Q: What does rev-vdW-DF2 give for the surface reaction RuF5(a) → RuF4(a) + F(a) on the Al termination of RuAl(100) in the presence of 14.9 preadsorbed Al atoms per nm² (1.07 nm² cell) (remark: the surface itself rearranges; the layer is metastable; further bonds break past the saddle)?
A: The stretched Ru-F bond length in the TS geometry (bond breaking) is 2.33 Å, the transition-state imaginary-mode wavenumber with immobile slab atoms, sign dropped is 142 cm⁻¹ and the net Bader charge of the adsorbate at the transition state is -3.87 e.